hexagonal TaMnGe(10-10) slab in P-62m, No. 189, 22.2 Å thick film by HSE06 (remark: doubtful) → work function 4.2 eV
Y3PtIn3Sn2, (10-10)-oriented film, approximately 13 Å thick, indexed in the unit cell of the ordered structure by PBEsol → work function 3.5 eV
triclinic Pd8SnAs2(100) slab in P-1, No. 2, 13.4 Å thick film by rev-vdW-DF2 → work function 5.0 eV
YHfP2, (11-20)-oriented film, roughly 8 angstroms thick, using the ordered phase's crystallographic axes, outermost yttrium atoms replaced by lutetium by PBEsol → work function 3.9 eV
cubic ScAu2Zn(110) slab in Fm-3m, No. 225, 4.6 Å thick film by r²SCAN+D3(BJ)-ATM → work function 4.1 eV
tetragonal Ti2MnIn(110) slab in P4/mmm, No. 123, 6.4 Å thick film by r2SCAN → work function 4.6 eV
monoclinic Nb2WMo8(001) slab in C2/m, No. 12, 6.8 Å thick film by PBEsol → work function 3.8 eV
tetragonal LaSc2Ga2(100) slab in I4/mmm, No. 139, 6.6 Å thick film by r²SCAN+SOC → work function 3.2 eV
orthorhombic gallium(110) slab in Cmcm, No. 63, 15.7 Å thick film by LDA → work function 4.2 eV; vs experimental value: Ga (Cmce): work function 4.32 eV (polycrystal, photoelectric effect)
hexagonal Zr3Ir2RhGa3(10-10) slab in P-62m, No. 189, 18.6 Å thick film by PBEsol → work function 4.2 eV
orthorhombic HfTiV2O8(100) slab in Cmmm, No. 65, 9.7 Å thick film by r2SCAN → work function 6.3 eV
tetragonal Ru5Pt4(001) slab in I4/mmm, No. 139, 7.6 Å thick film by PBEsol → work function 5.4 eV